Q: What does r2SCAN ΔSCF give for B on Si's site next to interstitial H in diamond cubic Si in Fd-3m (charge 0, atom: Si with 1 H at 1.61 Å, 3 Si at 2.34 Å and 1 B at 2.95 Å, 1.6 Å from the defect) (remark: such values missed their lab check; one k-point can split like atoms by about 0.3 eV; the frozen core may make Si's shifts 10 to 20% too large)?
A: The initial-state term of ΔEB(Si 2p) (defective minus perfect crystal) is 0.75 eV and the final-state contribution to the Si 2p core-level shift relative to the perfect crystal is -0.06 eV.

Q: What does PBEsol ΔSCF on HSE06 geometries give for a Si atom (bonded to 1 O at 1.64 Å and 3 Si at 2.33 to 2.35 Å; 2.9 Å from the defect's centre; 2.4 Å into the Si from the interface) at a regular Si-Si bond with added F (charge 0; spin moment 1 μB; 0.5 Å into the Si from the interface) in a stack of SiO2 on Si(001) (model 3) (remark: atoms' shifts narrowly missed their lab check; one small model of the interface; the passivant doesn't stay bonded at the defect; the named bond stays whole, and another breaks; the frozen core made Si's shifts 12% too large in test molecules)?
A: The silicon 2p chemical shift excluding final-state screening, referred to the average photoemission line inside the Si without the defect is 0.13 eV and the final-state contribution to the Si 2p core-level shift relative to the mean line inside defect-free Si is 0.36 eV.